Calculated properties

Ti2Te3 in P-31c, no. 163, under uniaxial strain of -0.8% in the [0001] direction / DFT (r2SCAN) / electronic density of states near the Fermi level (within about 0.4 eV) 0.730 states/eV per atom / ΔE vs. the undeformed cell 0.437 meV/atom / axial stress under uniaxial loading (tensile positive) -0.588 GPa
Al7Ge2Si7 in P3m1 / r2SCAN+rVV10 / electronic density of states near the Fermi level (within about 0.4 eV) 0.293 states/eV per atom
Pt3Ir5Mo7W in Pm, no. 6, under uniaxial strain of -1% in the [001] direction / r2SCAN+rVV10 / electronic density of states near the Fermi level (within about 0.4 eV) 0.555 states/eV per atom / ΔE vs. the undeformed cell 2.241 meV/atom / axial stress under uniaxial loading (tensile positive) -4.712 GPa
HfTi5N6 in C2/m / DFT (PBE) / electronic density of states near the Fermi level (within about 0.4 eV) 0.397 states/eV per atom
pyrite-type NiAs2 in Pa-3, no. 205 / DFT (PBE) / electronic density of states near the Fermi level (within about 0.4 eV) 0.303 states/eV per atom / G_VRH 56.07 GPa / Young's modulus E in the Hill approximation 144.8 GPa / C11 238.6 GPa / C12 53.93 GPa / C44 39.69 GPa
FeRb4SbCl12 in P4/mmm, no. 123, (001) biaxial strain, ε = -2% / DFT (LDA) / electronic density of states near the Fermi level (within about 0.4 eV) 0.275 states/eV per atom / spin polarisation in the vicinity of the Fermi level 12.46 % / largest atomic spin magnetic moment 3.835 Bohr magnetons
Pt2Si in Pnnm / AM05 / electronic density of states near the Fermi level (within about 0.4 eV) 0.402 states/eV per atom
Al11PtTa4 in C222, no. 21 / DFT (LDA) / electronic density of states near the Fermi level (within about 0.4 eV) 0.353 states/eV per atom
Nb2Zr4C3N3 in P-3m1, no. 164, 17% unlike-species pairs, P-3m1 ordering / revPBE / electronic density of states near the Fermi level (within about 0.4 eV) 0.282 states/eV per atom
GeSi14C in P3m1 / GFN1-xTB (tight binding) / electronic density of states near the Fermi level (within about 0.4 eV) 0.094 states/eV per atom
TaSi5C6 in P31m / DFT (PBE) (remark: doubtful) / electronic density of states near the Fermi level (within about 0.4 eV) 0.253 states/eV per atom
V2W2S5Te3 in Cm, no. 8, (100) biaxial strain, ε = -2.4% / r2SCAN+D3(BJ) (remark: doubtful) / electronic density of states near the Fermi level (within about 0.4 eV) 0.470 states/eV per atom
TiZr3N2 in Pm, no. 6, (010) biaxial strain, ε = -1.2% / DFT (PBEsol) / electronic density of states near the Fermi level (within about 0.4 eV) 0.541 states/eV per atom / ΔE vs. the undeformed cell 5.552 meV/atom / average in-plane stress (tensile positive) -4.973 GPa
Zr3WTe8 in P-6m2, no. 187 / rVV10 / electronic density of states near the Fermi level (within about 0.4 eV) 0.436 states/eV per atom
Ru2Sc in P6_3/mmc, no. 194, (10-10) biaxial strain, ε = +1.5% / DFT (r2SCAN) / electronic density of states near the Fermi level (within about 0.4 eV) 0.947 states/eV per atom / ΔE vs. the undeformed cell 4.637 meV/atom / average in-plane stress (tensile positive) 3.313 GPa
NbV2TiO8 in Cmm2, no. 35 / BLYP / electronic density of states near the Fermi level (within about 0.4 eV) 0.366 states/eV per atom / spin polarisation in the vicinity of the Fermi level 90.59 % / largest atomic spin magnetic moment 1.366 Bohr magnetons
MoW2NbSe8 in P-6m2, no. 187 / DFT (r2SCAN) / electronic density of states near the Fermi level (within about 0.4 eV) 0.204 states/eV per atom
MoRe2O9 in P4/mmm, no. 123 / DFT (r2SCAN) / electronic density of states near the Fermi level (within about 0.4 eV) 0.186 states/eV per atom
PbRu3O8 in C2/m, -1% uniaxial strain along [001] / WC / electronic density of states near the Fermi level (within about 0.4 eV) 0.590 states/eV per atom
Sn5Si7 in Cm, no. 8, (001) biaxial strain, ε = +1% / DFT (r2SCAN) / electronic density of states near the Fermi level (within about 0.4 eV) 0.055 states/eV per atom / ΔE vs. the undeformed cell 2.306 meV/atom / average in-plane stress (tensile positive) 1.440 GPa
NbTiCrN3 in P3m1, no. 156 / WC / electronic density of states near the Fermi level (within about 0.4 eV) 0.440 states/eV per atom / spin polarisation in the vicinity of the Fermi level -0.33 % / largest atomic spin magnetic moment 2.107 Bohr magnetons
Nb4TaHfN6 in Pm, no. 6, under uniaxial strain of -1.2% in the [010] direction / DFT (r2SCAN) / electronic density of states near the Fermi level (within about 0.4 eV) 0.273 states/eV per atom / ΔE vs. the undeformed cell 2.658 meV/atom / axial stress under uniaxial loading (tensile positive) -6.616 GPa
Au10SrBa in P6/mmm, no. 191, under uniaxial strain of +1.6% in the [0001] direction / DFT (PBEsol) / electronic density of states near the Fermi level (within about 0.4 eV) 0.349 states/eV per atom
Ni2CdO4 in Fd-3m, no. 227, (110) biaxial strain, ε = +1.5% / DFT (LDA) / electronic density of states near the Fermi level (within about 0.4 eV) 0.595 states/eV per atom / spin polarisation in the vicinity of the Fermi level 54.80 % / largest atomic spin magnetic moment 0.703 Bohr magnetons